DFT results

Crystal; Space group; System; Theory; Remark; Result
bixbyite In2O3; Ia-3, no. 206; complex formed by Zr substituting for In and Zn substituting for In; r2SCAN; -; "binding energy (positive if they attract) (Zn_In(0) + Zr_In(+1) → Zn_In–Zr_In(+1)) 0.13 eV; binding energy (positive if they attract) (Zn_In(-1) + Zr_In(+1) → Zn_In–Zr_In(0)) 0.48 eV"
GaAgSiSe4; I-4, no. 82; Se vacancy; r2SCAN+rVV10 with HSE06 band edges; -; "transition level above valence band (+2/0) 0.41 eV; transition level below conduction band (+2/0) 2.23 eV; transition level above valence band (0/-1) 1.49 eV; transition level below conduction band (0/-1) 1.16 eV; transition level above valence band (-1/-2) 1.99 eV; transition level below conduction band (-1/-2) 0.65 eV"
AlZn2LaGe; P4/nmm, no. 129; (0 0 1)-oriented surface, a half layer of La termination above Zn; r2SCAN; -; work function 2.54 eV
Al2Mn3Si3; P-1, no. 2; (0 1 0)-oriented surface, Si termination above MnAl2; r2SCAN; -; work function 4.63 eV
CdK2O2; Pbcn, no. 60; -; r2SCAN with HSE06 band edges; only lower bounds; "p type limit above valence band 0.40 eV; n type limit below conduction band -0.51 eV"
IrSr; Cmcm, no. 63; (0 0 1)-oriented surface, IrSr termination above IrSr; r2SCAN; -; tensile surface stress averaged over directions 1.1 N/m
β-Ge3N4; P63/m; N vacancy, site 6h at 0.33 0.3 0.25, in equilibrium with the phases into which the crystal would decompose; r2SCAN with HSE06 band edges; -; "formation energy with Fermi level at valence band top (charge +1) 0.35 eV; formation energy with Fermi level at valence band top (charge 0) 2.68 eV; formation energy with Fermi level at valence band top (charge -1) 5.07 eV; formation energy with Fermi level at valence band top (charge -2) 8.60 eV; formation energy with Fermi level at valence band top (charge -3) 12.50 eV"
Cu4TiSc; P4/mmm, no. 123; (1 1 0)-oriented surface, Cu4TiSc termination above Cu4TiSc; r2SCAN; -; surface energy 1.60 J/m2
TiZrPb2O6; R3m, no. 160; Ru substituting for Ti, defect formation energy minimized over growth conditions; r2SCAN with HSE06 band edges; -; "formation energy with Fermi level at valence band top (charge +4) -2.54 eV; formation energy with Fermi level at valence band top (charge +3) -2.22 eV; formation energy with Fermi level at valence band top (charge +2) -1.80 eV; formation energy with Fermi level at valence band top (charge +1) -1.36 eV; formation energy with Fermi level at valence band top (charge 0) 0.49 eV; formation energy with Fermi level at valence band top (charge -1) 2.78 eV"
Bi4In3Ca; C2/m, no. 12; (0 0 1)-oriented surface, Bi termination above In; r2SCAN+rVV10; -; work function 4.33 eV
zinc-blende GaAs; F-43m; Be on Ga's site next to Cu on Ga's site; HSE06; shallow levels aren't counted; "highest stable charge 0 e; lowest stable charge -3 e"
CdS; P6_3mc, no. 186; Co substituting for Cd, 2a site at x = 0, y = 0, z = 0, growth conditions giving the lowest defect formation energy; r2SCAN+rVV10 with HSE06 band edges; further charges may be stable; "formation energy with Fermi level at valence band top (charge +1) -0.01 eV; formation energy with Fermi level at valence band top (charge 0) 0.19 eV; formation energy with Fermi level at valence band top (charge -1) 2.78 eV"
UCaLiF8; I-4, no. 82; (1 1 2)-oriented surface, F termination above F and F, from the bulk band edges; HSE06; -; ionization energy 9.00 eV
InCo2Zr2; P4/mbm, no. 127; neutral In vacancy, in the indium-rich limit; r2SCAN; ends as Co on In's site beside a vacancy of Co; "unrelaxed formation energy 3.44 eV; change of net moment 0.6 μB"
cubic Laves phase Ni2Zr; -; (1 1 0)-oriented surface, a half layer of Ni termination above ZrNi; r2SCAN; -; work function 3.99 eV
C6H7BrO3; P2_12_12_1, no. 19; Cl substituting for O, site 4a: 0.18 0.53 0.74; r2SCAN+rVV10 with HSE06 band edges; -; "transition level above valence band (+1/0) 1.04 eV; transition level below conduction band (+1/0) 4.33 eV; transition level above valence band (0/-1) 2.35 eV; transition level below conduction band (0/-1) 3.01 eV"